Simulation summary

| crystal | symmetry | method | remark | density of states within about 0.4 eV of the Fermi level [states/eV per atom] |
|---|---|---|---|---|
| LiLaBi2O7 | I-4m2 | LAK | doubtful | 0.068 |